Calculated properties

calcium pyrotantalate [No. 12] / r²SCAN / lowest optical phonon at the zone centre (negative if imaginary): 69.53 cm⁻¹ / mean lattice thermal conductivity at 300 K: 4.761 W/(m K) / mean lattice thermal conductivity at 300 K with a single isotope of each element: 4.768 W/(m K)
SrC2-II [C2/c] / r²SCAN / lowest optical phonon at the zone centre (negative if imaginary): 69.10 cm⁻¹
LaCu$_{2}$BiO$_{2}$Se$_{2}$ [No. 99] / MACE-MPA-0 (machine-learned potential) / lowest optical phonon at the zone centre (negative if imaginary): 27.40 cm⁻¹
Zr2InC [R3m] / HSEsol / lowest optical phonon at the zone centre (negative if imaginary): 85.47 cm⁻¹
Sc$_{3}$CoIn$_{2}$ [No. 123] / HSE06 / lowest optical phonon at the zone centre (negative if imaginary): 79.82 cm⁻¹
K2NiF4-type Sr$_{2}$MnO$_{4}$ / r²SCAN (remark: not the ground state) / lowest optical phonon at the zone centre (negative if imaginary): 131.8 cm⁻¹
Li2TlGaSe4 [I-4] / r²SCAN / lowest optical phonon at the zone centre (negative if imaginary): 57.21 cm⁻¹ / mean electronic relative permittivity: 6.243 / long-wavelength refractive index (mean over directions): 2.498
AlB2-type zirconium boride [No. 191], [11$\bar{2}$0]–[1$\bar{1}$00] shear strain: +4.5% / r²SCAN / lowest optical phonon at the zone centre (negative if imaginary): 435.1 cm⁻¹
MgTiAuZn [F-43m], on the lattice of MgZrAuZn / LDA / lowest optical phonon at the zone centre (negative if imaginary): 93.18 cm⁻¹
calcium indium oxide [No. 227] / SevenNet-l3i5+D3(BJ) (machine-learned potential) / lowest optical phonon at the zone centre (negative if imaginary): 86.81 cm⁻¹
laitakarite (Bi$_{4}$Se$_{3}$) [No. 166], uniaxial strain ε = -3% along [1$\bar{1}$00] / MACE-MPA-0+D3(BJ) (machine-learned potential) / lowest optical phonon at the zone centre (negative if imaginary): 33.73 cm⁻¹
TaV$_{2}$C$_{2}$ [No. 71] / vdW-DF3-opt2 / lowest optical phonon at the zone centre (negative if imaginary): 147.0 cm⁻¹
BaRu$_{2}$Sn$_{2}$ [No. 139] / PBEsol / lowest optical phonon at the zone centre (negative if imaginary): 76.02 cm⁻¹
V$_{2}$TaMoSi$_{4}$ [No. 25] / PBEsol / lowest optical phonon at the zone centre (negative if imaginary): 95.47 cm⁻¹ / electron-phonon coupling constant λ: 0.487 / electrons' mean free path at 300 K: 4.434 nm
ditungsten nitride [No. 194], ε$_{biax}$ = +4.5% in the (10$\bar{1}$0) plane / PET-MAD-S 1.6 (machine-learned potential) / lowest optical phonon at the zone centre (negative if imaginary): 71.30 cm⁻¹
Cs2AuCl [R3m] / PET-MAD-S 1.6 (machine-learned potential) / lowest optical phonon at the zone centre (negative if imaginary): 45.83 cm⁻¹
orthorhombic MgSiN2 [Pna21], +1.5% biaxial strain in the (100) plane / PBEsol / lowest optical phonon at the zone centre (negative if imaginary): 209.0 cm⁻¹ / mean electronic relative permittivity: 4.463 / long-wavelength refractive index (mean over directions): 2.113
In4BiSb3 [I4mm] / LDA / lowest optical phonon at the zone centre (negative if imaginary): 34.13 cm⁻¹
InAl$_{4}$N$_{2}$As$_{3}$ [No. 160], constrained to the InAl$_{4}$N$_{2}$P$_{3}$ lattice / r²SCAN / lowest optical phonon at the zone centre (negative if imaginary): 40.11 cm⁻¹
La2C2P4ClF [Pm] / PET-MAD-S 1.6 (machine-learned potential) / lowest optical phonon at the zone centre (negative if imaginary): 57.56 cm⁻¹
ordered ScSe$_{0.5}$S$_{0.5}$ [No. 166] / LDA / lowest optical phonon at the zone centre (negative if imaginary): 181.8 cm⁻¹
MgGa2S4 [P-42m] / PBEsol / lowest optical phonon at the zone centre (negative if imaginary): 97.68 cm⁻¹ / mean electronic relative permittivity: 5.433 / long-wavelength refractive index (mean over directions): 2.331 / birefringence (extraordinary less ordinary index): -0.124
Rb2GeSeTe [P21/m] / PBEsol / lowest optical phonon at the zone centre (negative if imaginary): 28.91 cm⁻¹
LaAgInGa$_{2}$ [No. 44] / PET-OMAD-S (machine-learned potential) / lowest optical phonon at the zone centre (negative if imaginary): 54.35 cm⁻¹